DFT results

Within HSE06, substitutional vanadium on the germanium site in A15 niobium-germanium (1 out of 8) (remark: doubtful: it includes the strain energy of another functional's geometry) is found to have an energy of substitution of 0.85 eV. Within PET-OMat-S (machine-learned potential), substitutional platinum on the beryllium site (PtBe) in B3 beryllium selenide (1 out of 27) is found to have an energy of substitution of 3.30 eV. CdHgSeTe (P-4m2) was studied in HSE06, where its calculated largest gap near E_F equals 0.493 eV and its calculated E_LUMO − E_HOMO equals 0.493 eV. Within LAK, tetragonal aluminum monoxycarbide (110) (I-42d, no. 122) (slab thickness = 9.4 Å) is found to have a valence band maximum below the vacuum level of 5.18 eV. hexagonal MgScGa (P6₃/mmc, no. 194) was studied in PBEsol, where its heat of formation equals -0.47 eV atom⁻¹. A neutral missing yttrium atom (VY) in tetragonal LaYInGa (P4mm, no. 99) (vs. pure elements, 32 atoms/cell) was studied in LDA (remark: doubtful: it includes the strain energy of another functional's geometry), where its energy of formation equals 2.04 eV. Within HSE06+D3(BJ), substitutional arsenic on the tellurium site (AsTe) (site 1 of 2) in hexagonal titanium ditelluride (P6₃mc, no. 186) (1 out of 16) is found to have an energy of substitution of 0.81 eV. Within r2SCAN, orthorhombic RhPtGe₂ (010) (Pmn2₁, no. 31) (slab thickness = 5.5 Å) is found to have an average nearest-neighbour interatomic distance of 2.432 angstrom, a film thickness (nucleus to nucleus) of 4.721 angstrom and a shortest interatomic distance of 2.401 angstrom.